r2SCAN+rVV10 gives the band of the symmetric Sn-N stretch of N bonded to two C and Sn (mixed with the skeletal bend at N bonded to two C and Sn; one mode per cell) at the reacting site after the step O-SiMe3* + Sn(NMe2)4 → O-Sn(NMe2)3* + SiMe3(NMe2) (earlier: SiMe3(NMe2) binds at O-H and loses NMe2 as HNMe2) on hydroxylated α-cristobalite SiO2(101) (single silanols, 4.9 OH/nm²) (1.6 nm² cell) (remark: the product may have lower forms) an average length of the bonds undergoing the stretching vibration of 2.049 Å, a longitudinal interatomic force constant (Cartesian IFC) of the bond of 12.9 eV/Å² and a portion of the band attributable to the stated motion of 45 %.